{"compound": "monoclinic Au1 Cs1 Se3", "space_group": "C2/c, #15", "method": "r2SCAN, of the electrons alone, at long wavelengths", "n_max − n_min": 0.434, "real part of the refractive index": 2.578}
{"compound": "orthorhombic Ba1 Br3 Li1", "space_group": "Cmcm, #63", "method": "r2SCAN, of the electrons alone, at long wavelengths", "n_max − n_min": 0.017, "real part of the refractive index": 1.848}
{"compound": "orthorhombic Cl2 I3 K1", "space_group": "Cmcm, #63", "method": "r2SCAN, of the electrons alone, at long wavelengths", "n_max − n_min": 0.725, "real part of the refractive index": 1.969}
{"compound": "monoclinic sodium trifluoroberyllate", "space_group": "P2_1/c, #14", "method": "r2SCAN, of the electrons alone, at long wavelengths", "n_max − n_min": 0.010, "real part of the refractive index": 1.333}
{"compound": "tetragonal Ba2 Cl1 H2 I1", "space_group": "P4mm, #99", "method": "r2SCAN, of the electrons alone, at long wavelengths", "n_max − n_min": 0.027, "real part of the refractive index": 1.920}
{"compound": "tetragonal Al2 K1 Na1 Te4", "space_group": "I-4, #82", "method": "r2SCAN, of the electrons alone, at long wavelengths", "n_max − n_min": 0.082, "real part of the refractive index": 2.314}
{"compound": "tetragonal B1 Li1 O4 Si1", "space_group": "I-4, #82", "method": "r2SCAN, of the electrons alone, at long wavelengths", "n_max − n_min": 0.011, "real part of the refractive index": 1.618}
{"compound": "orthorhombic Ca2 Mg1 P2", "space_group": "Pnma, #62", "method": "r2SCAN, of the electrons alone, at long wavelengths", "n_max − n_min": 0.033, "real part of the refractive index": 2.687}
{"compound": "monoclinic lithium boronitride", "space_group": "C2/m, #12", "method": "r2SCAN, of the electrons alone", "n_max − n_min": 0.304, "real part of the refractive index": 1.906}
{"compound": "monoclinic Be1 Cu1 F4", "space_group": "P2_1/c, #14", "method": "PBEsol+U, of the electrons alone, at long wavelengths", "n_max − n_min": 0.050, "real part of the refractive index": 1.500}
{"compound": "Ba2B3S6Br", "space_group": "R32", "method": "HSE06, of the electrons alone, at long wavelengths", "n_max − n_min": 0.338, "real part of the refractive index": 1.855}
{"compound": "rhombohedral thallium bismuth diselenide", "space_group": "R-3m, #166", "method": "r2SCAN, of the electrons alone, at long wavelengths", "n_max − n_min": 0.115, "real part of the refractive index": 4.080}
{"compound": "orthorhombic rubidium cadmium tribromide", "space_group": "Pnma, #62", "method": "r2SCAN, of the electrons alone, at long wavelengths", "n_max − n_min": 0.051, "real part of the refractive index": 1.848}
{"compound": "orthorhombic Li2 S3 Si1", "space_group": "Cmc2_1, #36", "method": "r2SCAN, of the electrons alone, at long wavelengths", "n_max − n_min": 0.094, "real part of the refractive index": 2.023}
{"compound": "orthorhombic Br1 Ge1 I1", "space_group": "Pnma, #62", "method": "r2SCAN, of the electrons alone", "n_max − n_min": 0.562, "real part of the refractive index": 2.427}
{"compound": "NaAlSiSe4", "space_group": "I222", "method": "r2SCAN, of the electrons alone, at long wavelengths", "n_max − n_min": 0.303, "real part of the refractive index": 2.176}